DFT results

[LDA on r²SCAN geometries] cadmium(II) sulfide (F-43m), (111) intrinsic stacking fault: potential energy offset for electrons across the fault, cation-face side minus anion-face side = 0.060 eV
[scalar-relativistic ωB97M-V] free pair of neutral phosphorus and nickel atoms, lowest electronic state found, relative to the separate atoms (remark: not checked against measurements): energy relative to the separated atoms at R = 0.5 Å = 812.8 eV, energy relative to the separated atoms at R = 0.6 Å = 469.8 eV, energy relative to the separated atoms at R = 0.7 Å = 270.8 eV, energy relative to the separated atoms at R = 0.8 Å = 152.6 eV, energy relative to the separated atoms at R = 0.9 Å = 88.21 eV, energy relative to the separated atoms at R = 1 Å = 52.42 eV
[r²SCAN+rVV10] Si0.5Ge0.5(100)-(2×1) with one F per dimer atom, etch step (*Ge)(*GeF)(*Si)SiF + HF(g) → (*Ge)(*Si)SiF2 + *GeHF (HF breaking the Si-Ge dimer bond), at a site where one Si atom starts bonded to F at 1.59, Si at 2.36, Ge at 2.39, Ge at 2.47 Å, 1.22 nm² cell (remark: one random arrangement of the alloy): Si-F separation at the saddle point (bond formed in the reaction) = 1.91 Å, Ge-H separation at the saddle point (bond formed in the reaction) = 2.17 Å, interatomic F-H distance in the activated complex (bond cleaved by the reaction) = 0.99 Å, interatomic Si-Ge distance in the activated complex (bond cleaved by the reaction) = 3.05 Å, lower limit of the imaginary vibrational frequency at the transition state = 300 1/cm
[RPBE + a wind-force scattering model] TiSi2 (Cmcm), jump of one host Ti atom into a neighboring Ti vacancy, 3.53 Å jump with fractional vector 1, 0, 0 (remark: the same calculation in r2SCAN missed its lab check; its sign is often wrong in transition metals): K (= Z*w·ρ, j ∥ jump direction, negative along the electron flow) = -409 μΩ cm
[B2GP-PLYP-D3(BJ)//ωB97X-D3(BJ)] gas-phase dissociation WMe4 → WMe3 + CH3 (remark: not checked against measurements): BDE at 0 K = 3.00 eV
[DD-PBE0 on HSE06 geometries] β-trisilicon tetranitride (P63/m), interstitial carbon, charge +3, spin 1/2, about Cs symmetry, nucleus: Si with 4 N at 1.72 to 1.75 Å, 4.32 Å from the atom with the most spin: atomic spin population (Voronoi partitioning) = 0.006 electrons
[HSE] Mg occupying one In site near the interface between (001)-oriented bixbyite In2O3 and an amorphous Al2O3 overlayer, 3.8 Å into the bixbyite In2O3 from interface 1 (remark: one site in one model; this method missed its lab check): EV-referenced ε(+1/-1) of bixbyite In2O3 = 1.01 eV
[rev-vdW-DF2//r²SCAN+rVV10] methyl-terminated amorphous SiO2 with residual OH (2.8 Si-CH3 and 1.4 OH per nm²), a model of SiOCH, inhibitor layer of butylphosphonic acid (bound by BuPO3H2 + OH* → PC4H10O3* + H2O), 1.45 nm² cell (remark: r2SCAN+rVV10 missed its lab check on layers' densities and losses; another form might fill its gaps; one patch of a glass that a learned potential made; the slab may have a lower form): saturation uptake per unit area, until sites run out or further molecules gain over 0.6 eV less than the first = 0.7 molecules per nm²
[r²SCAN+rVV10//rev-vdW-DF2] atomic Rh adsorbed on Rh(111) (remark: the same calculation in rev-vdW-DF2 missed its lab check; the slab's lower magnetic state isn't used): formation energy with respect to Rh(s) = 1.62 eV
[LAK on r²SCAN geometries] low-density a-InGaZnO4 model with ρ = 5.53 g·cm⁻³, O vacancy (charge +1; the missing O was bonded to 1 In, 1 Ga and 1 Zn; nearest metals In at 2.3 Å, Zn at 2.3 Å, Ga at 2.6 Å, Zn at 3.2 Å and Zn at 3.4 Å) (remark: not checked against measurements; a learned potential made the glass; it may ionize in a larger cell): standard deviation of the complete electron paramagnetic resonance line shape from hyperfine coupling to indium, gallium and hydrogen nuclei = 561.9 mT, residual In, Ga and H hyperfine-induced ESR width without the dominant nucleus (SD of the full spectrum about its centre) = 18.7 mT, PR_spin (fraction of cell, ≈170 atoms) = 0.032
[HSE06 + transition-state theory with a kT/h prefactor] C dangling bond (backed by three C) near the interface of SiO2 on diamond(111), 0.7 Å into the diamond from interface 1, total charge 0, reaction: C• + H2 → C-H + H (remark: one path at one site in one model; not checked against measurements): log10 kf (kf in s⁻¹, ZPE-corrected) at 125 °C = 5.8, log10 kf (kf in s⁻¹, ZPE-corrected) at 400 °C = 8.9, log10(k_rev/s⁻¹) with zero-point energy correction at 125 °C = 6.3, log10(k_rev/s⁻¹) with zero-point energy correction at 400 °C = 9.2
[RPBE//r²SCAN+rVV10] Si(111) terminated with one H per outermost Si atom, etch step (*Si)SiH3 + H(g) → *Si• + SiH4(g) (H• breaking the last Si-Si back bond; once the site has reacted with 2 H2), 1.15 nm² cell (remark: not checked against measurements): energy of the separated products relative to the separated reactants = -2.26 eV
[r²SCAN] Cl at the coincidence-site interface formed by joining Cu(111) to Ti(0001), substituting for Cu 0.5 Å from the interface plane, one solute atom per 0.66 nm², matched at 4:3 surface cells, rotated by 30°, Ti strained by -0.6% and -0.6% (remark: not checked against measurements; an idealized interface, with no sites tried inside the Ti; a lower, rearranged form isn't counted): segregation energy relative to a substitutional site in bulk Cu (negative = favorable segregation) = -1.01 eV
[ωB97M-V/C-PCM//B3LYP-D4 with no outer waters] the aqueous equilibrium [AuBr(H2O)3]²⁺ + Br⁻ ⇌ [AuBr2(H2O)2]⁺ + H2O (remark: the same calculation in ωB97M-V/SMD missed its lab check): log10 of the stability constant at 25 °C = 30.8
[transition-state theory on ωB97M-V//r²SCAN+rVV10] In-substituted bare GaN(10-10) (single In, nearest same-type top-layer site not bonded to the reaction site), reaction NH3(g) → NH2* + H* (dissociative adsorption; NH2 goes to the Ga atom and H to the N atom) at two bonded surface atoms (bare Ga and bare N), 1.32 nm² cell (remark: r2SCAN+rVV10 missed its lab check on barriers; the adsorbed state is at another site): lg(k/s⁻¹), adsorbed state → TS, at 700 °C = 8.7, lg(k/s⁻¹), adsorbed state → TS, at 900 °C = 9.5, lg(k/s⁻¹), adsorbed state → TS, at 1100 °C = 10.1
[ωB97M-V/SMD//B3LYP-D4] acid attack by aqueous H3O⁺ on the silicon nitride model cluster Si(OH)3-NHSiH3 with hydrolysis of its Si–N bond, 3 further explicit waters, etchant at 1 mol/L, associative path (remark: this method missed its lab check; in ωB97M-V/SMD it lies below a neighboring minimum, so is no barrier from that side): free energy of the hydrogen-transfer transition state TS2 with respect to the isolated reactants at 25 °C = 29.9 kJ/mol
[ωB97M-V//ωB97X-D3(BJ)] the gas-phase dissociation Si2H3⁻ → SiH2Si + H⁻, parent molecule: disilenyl radical (remark: not checked against measurements): dissociation energy at 0 K = 4.09 eV
[ωB97M-V//ωB97X-D3(BJ)] gas-phase dissociative electron attachment e⁻ + Sn(NMe2) → Sn + NMe2⁻ (remark: not checked against measurements; an atom's spin-orbit lowering may be too small): thermodynamic energy threshold E_thr at 0 K = 2.00 eV
[harmonic transition-state theory on optB88-vdW//rev-vdW-DF2] surface reaction CH3C_ads → CH3_ads + C_ads at the Si-terminated (111) surface of CoSi2 (remark: the same calculation in rev-vdW-DF2 missed its lab check on barriers; the surface itself rearranges): log10 of the rate constant of the forward reaction in s⁻¹ at 200 °C = -8.8, log10 of the rate constant of the forward reaction in s⁻¹ at 300 °C = -5.1, log10 of the rate constant of the forward reaction in s⁻¹ at 400 °C = -2.5, log10 of the reverse rate coefficient in s⁻¹ per surface site at 300 °C, for unit coverages of the reacting species = -0.6
[r²SCAN-D4//ωB97X-D3(BJ)] post-reactive complex for MoO2Cl2 + AlH(CH3)2 → MoH(O)2Cl + Al(CH3)2Cl (ligand exchange, gas phase), singlet (remark: not checked against measurements): H − H(separated reactants) at 298 K = -149.8 kJ/mol
[r²SCAN+rVV10 on rescaled rev-vdW-DF2 geometries] migration of the B atom deeper into Mo at its (110) surface, 1.8 B atoms/nm², from its most stable site up to 2.15 Å deep to that 2.15 to 4.3 Å deep (remark: not checked against measurements): overall classical barrier height (ZPE excluded) = 1.98 eV
[RPBE on r²SCAN+rVV10 geometries] one Hf atom on free-standing graphene with a divacancy whose 4 rim atoms are replaced by O (remark: the same calculation in r2SCAN+rVV10 missed its lab check): transition-state energy relative to the isolated atom, for passage through the sheet = -3.77 eV, saddle-point energy for permeation through the sheet, relative to an adatom on the pristine sheet = -2.88 eV
[RPBE//rev-vdW-DF2] reaction CCHCHCHO* + O* → CCHCHCO* + OH* on the Ru(10-11) surface (remark: not checked against measurements): ΔE of reaction with adsorbates at infinite separation = 0.23 eV
[r²SCAN+rVV10//rev-vdW-DF2] the reaction Ta(CH3)3Cl2* → Ta(CH3)3Cl* + Cl* on Al-terminated Al3Ta(110) (remark: this method puts whole depositions too far uphill; an adsorbed state has a lower form, perhaps behind a barrier): ΔE of reaction with adsorbates at infinite separation = -1.84 eV
[r²SCAN] zinc-blende-type Al0.67Sc0.33N alloyed with Ti, with cation-site fractions of 12.5% Ti and 4.17% compensating vacancies, stress-free, one quasi-random Al24Sc16Ti6N48 cell (remark: not checked against measurements): relative energy (wurtzite phase = 0) = 144.6 meV per formula unit
[RPBE-D3//r²SCAN+rVV10] CH4 adsorbed on bare bixbyite Y2O3(111), coverage 0.52 per nm², intact: adsorbate binding energy Eb (more negative = stronger binding) = -0.34 eV
[a collision-limit estimate on CCSD(T)//PBE0-D3(BJ)] gas-phase reaction ZrF4(SMe2) → ZrF4 + Me2S (remark: not checked against measurements): log10(k∞,max/s⁻¹) at 200 °C = 9.6, log10(k∞,max/s⁻¹) at 300 °C = 11.0, log10(k∞,max/s⁻¹) at 400 °C = 11.9
[r²SCAN+SOC + Boltzmann transport with a constant mean free path] ScOsB2 (Pnma), r2SCAN structure, axes b < a < c (remark: the same calculation in r2SCAN missed its lab check): nH(295 K) from the magnitude of the mean Hall coefficient = 1.87 ×10²² cm⁻³, Hall mobility μH at 295 K per nanometer of mean free path = 0.825 cm² V⁻¹ s⁻¹
[LAK on r²SCAN geometries] amorphous In-Ga-Zn-O (In:Ga:Zn = 1:2:1), O atom (bonded to 3 In; 3.55 Å from the defect) at an O vacancy holding one H (charge -1; as H on metal; the missing O was bonded to 1 In, 2 Ga and 1 Zn; nearest metals Ga at 1.6 Å, In at 1.8 Å, Ga at 2.1 Å, Zn at 2.6 Å and Zn at 3.6 Å) (remark: such values missed their lab check; a learned potential made the glass; metals trap two of the electrons, and in HSE06 such forms are almost never as stable as charge +1): ¹⁷O quadrupole coupling C_Q (eQV_zz/h) = 5.40 MHz
[r²SCAN+rVV10] polar o-phase of HfO2 (Pca2₁), (111) film at 0% biaxial strain, uniform polarization reversal with oxygen crossing the cation planes, through Pbcm: mean anion displacement relative to the cations = 0.689 Å, anion effective charge Z_eff averaged over its displacement = -2.04 e
[r²SCAN] TiN (Fm-3m), free-standing 0.64 nm thick (100) film, 3 atomic layers, with 5.6 F atoms/nm² adsorbed in an ordered layer on the top face: geometry-optimised interlayer separation (layers 1 and 2 from the top) = 2.129 Å, geometry-optimised interlayer separation (layers 2 and 3 from the top) = 2.099 Å
[HSE] Pca21-phase ZrO2 doped with 6.25% Al and 3.12% Ge (cation-site basis) and containing 1.56% compensating O vacancies (O-site basis), stress-free, one quasi-random Zr29Al2GeO63 cell, single domain, axis 1 the long one and 3 along the polarization as counted from fluorite (remark: not checked against measurements; the polar phase is strongly distorted): elastic stiffness coefficient c44 (Voigt notation) = 72 GPa, elastic stiffness coefficient c55 (Voigt notation) = 36 GPa, elastic stiffness coefficient c66 (Voigt notation) = 74 GPa